Pt3Si in C2/m
functional: HSE06
remark: doubtful: it includes the strain energy of another functional's geometry
enthalpy of formation: -0.66 eV atom⁻¹
measured: Pt3Si (phase not stated): formation enthalpy -210.9 kJ/mol

SbSeO in C2, ultrathin sheet, 1L
functional: PBEsol
electron affinity χ: 3.49 eV

Fe3Pt2Pd in P4/mmm
functional: PBEsol+SOC
total magnetic moment per atom: 1.60 μB per atom

CaCu5-type YFe5, La substitutional on Y (La_Y), 1-in-6 replacement
functional: r2SCAN
cell parameter a: 5.159 Å
unit-cell edge length c: 3.934 Å
average distance from the dopant site to its 18 nearest neighbors: 3.184 Å
volumetric strain based on volume per atom: 1.104 %

cubic diamond (C), neutral O at an interstitial site (O_i), 54-atom simulation cell
functional: r2SCAN
maximum host-atom displacement: 0.386 Å

Mn5ZnGa2 in I4/mmm
functional: r2SCAN
remark: doubtful
bulk modulus: 87 GPa

RuZnSn4 in I4/mcm, neutral Sn vacancy, 24-atom cell
functional: MS-B86bl
density of states N(E) averaged over approximately E_F ± 0.4 eV: 0.298 states/eV per atom

CoPtNi2 in I4/mmm, (100) surface, 9.0 Å film
functional: HSE06
theoretical energy band gap: 0.00 eV

GaBr2, (001)-oriented slab, ~10 Å thick
functional: rev-vdW-DF2
electron affinity χ: 3.96 eV

Pd6CuZn2 in Fmmm, neutral Cu-on-Pd antisite defect (Cu_Pd) (next to 2 Cu, 8 Pd and 2 Zn), supercell size: 27 atoms, reference: pure elements
functional: HSE06
remark: doubtful: it includes the strain energy of another functional's geometry
formation energy E_f: 0.07 eV

Ga5P4Sb in I-4, neutral O at an interstitial site (O_i), 30-atom simulation cell
functional: PBEsol+D3
theoretical largest energy gap near the Fermi level: 1.214 eV
theoretical E_gap (HOMO-LUMO): 1.214 eV

Ru3CoNi2Al6 in Amm2
functional: MS0
remark: doubtful
density of states N(E) averaged over approximately E_F ± 0.4 eV: 0.371 states/eV per atom

NaInGe in F-43m, neutral Ge self-interstitial (Ge_i), supercell size: 24 atoms, reference: pure elements
functional: MACE-MPA-0 (machine-learned potential)
formation energy E_f: 1.07 eV

KAgRuF6 in P312
functional: r2SCAN+rVV10
remark: doubtful: the cell's symmetry or starting geometry may have kept it from a lower structure
theoretical largest energy gap near the Fermi level: 1.598 eV
theoretical E_gap (HOMO-LUMO): 0.545 eV

SrRuO3 in I4/mcm
functional: HSE06
density of states N(E) averaged over approximately E_F ± 0.4 eV: 0.186 states/eV per atom
degree of spin polarisation around E_F: -98.82 %
largest local magnetic moment (spin contribution): 1.269 Bohr magnetons
measured: SrRuO3 (perovskite, Pnma): ordered moment 1.4 μB (for Ru, neutron diffraction)

HfTi2Sb in Cmcm
functional: r2SCAN
cell parameter a: 3.937 Å
unit cell dimension b: 20.10 Å
unit-cell edge length c: 3.941 Å
theoretical density: 8.433 g/cm^3
average nearest-neighbor distance ⟨d_NN⟩: 2.839 Å
shortest interatomic distance: 2.785 Å

MgYNi2Si2 in P-3m1, (10-10) surface plane, 7.0 Å thick film
functional: PBEsol+DMFT
theoretical energy band gap: 0.00 eV

Pt3Al in I4/mcm, Cr substitutional on Al (Cr_Al), 1-in-8 replacement
functional: PBEsol
remark: doubtful
net spin magnetization integrated over the cell: 2.134 Bohr magnetons

HfTa3Si2 in Fmm2, neutral vacant Hf site (Va_Hf), 36-atom simulation cell
functional: r2SCAN+SOC
density of states N(E) averaged over approximately E_F ± 0.4 eV: 0.516 states/eV per atom

TiRhCoZn in F-43m
functional: PBEsol
density of states N(E) averaged over approximately E_F ± 0.4 eV: 0.323 states/eV per atom

SrMg2Zn2In2 in R-3m
functional: r2SCAN
density of states N(E) averaged over approximately E_F ± 0.2 eV: 0.266 states/eV per atom

Al6As5Sb in Pmm2, neutral vacant Al site (Va_Al) (site 3 of 4), supercell size: 72 atoms, reference: pure elements
functional: PET-OMat-S (machine-learned potential)
formation energy E_f: 3.58 eV

ZnIn2GeN4 in I-42m
functional: HSE06
theoretical minimum vertical band gap: 1.550 eV

MnGa2S3Te in P1
functional: r2SCAN
theoretical largest energy gap near the Fermi level: 1.619 eV
theoretical E_gap (HOMO-LUMO): 1.619 eV

LaY4Al5 in P4/mmm
functional: r2SCAN
cell volume per atom: 24.2 Å3/atom

Mg8ScPt6 in R-3, (10-11) surface plane, 12.3 Å thick film
functional: rVV10
electron work function: 3.87 eV

VSn3SSe7 in Pm, ultrathin sheet, 1L
functional: LDA
density of states N(E) averaged over approximately E_F ± 0.2 eV: 0.301 states/eV per atom
degree of spin polarisation around E_F: 60.85 %
largest local magnetic moment (spin contribution): 0.972 Bohr magnetons

Ce2N2Se in P-3m1, (10-11) surface plane, 15.1 Å thick film
functional: HSE12s
ionization energy: 2.91 eV

ZnN6 in P1
functional: HSE06
theoretical largest energy gap near the Fermi level: 5.009 eV
theoretical E_gap (HOMO-LUMO): 5.009 eV

Nb2In5 in P4/mbm
functional: r2SCAN
theoretical energy band gap: 0.00 eV

Mg2Sc2Pt3 in R-3m
functional: r2SCAN
cell parameter a: 4.573 Å
unit-cell edge length c: 21.48 Å

PdGa3Sn in P21/m, (010) surface, 7.8 Å film
functional: LDA
density of states N(E) averaged over approximately E_F ± 0.2 eV: 0.307 states/eV per atom